First-principles data

When Si-terminated CoSi2(111)/β-Si3N4(0001) coincidence interface with Mg on the Co site (most energetically favourable site, 1 impurity atom per 0.49 nm², cell matching 4:1, misorientation 0°, strain on Si3N4 -1.2%/-1.2%) is calculated with r2SCAN (remark: an idealized interface, with no sites tried inside the Si3N4), the shortest Mg-N distance from the solute is 2.25 Å, the shortest Mg-Si distance from the solute is 2.58 Å, the Bader charge of the Mg solute is 1.68 e and the Voronoi volume of the Mg solute is 14.8 Å³.